Simulation summary

Q: What does ωB97M-V/SMD//B3LYP-D4 with no outer waters give for the aqueous [Y(HO2)(OH)(H2O)5]⁺ ion (distorted dodecahedral, singlet, ligand bound by 1 O and 1 OH, protonated at coordinated O; ligand, in any protonation state: peroxide)?
A: The Wiberg bond order between yttrium and the coordinating oxygen of the ligand is 0.45, the Wiberg bond order from Y to the ligand's OH is 0.23, the Y–hydroxido Wiberg BO is 0.69, the minimum Y–water Wiberg bond order is 0.27 and the largest Y–water Wiberg bond order is 0.29.